First-principles data

ordered Hf0.5Zr0.5Cl4 (space group P2) by PBE+D3(BJ) -> calculated lowest direct band-gap energy E_dir 3.623 eV
ordered MgCl1.5Br0.5 (space group P-6m2) by PBE (remark: doubtful) -> hole effective mass mh* harmonically averaged over directions 3.277 m_e
nickel(IV) oxide (NiO2), ultrathin sheet, -1.5% in-plane biaxial strain by WC -> E_vac − E_VBM 8.19 eV
half-Heusler ScPtSb (space group F-43m) by MACE-MPA-0 (machine-learned potential) -> bulk elastic modulus 114 GPa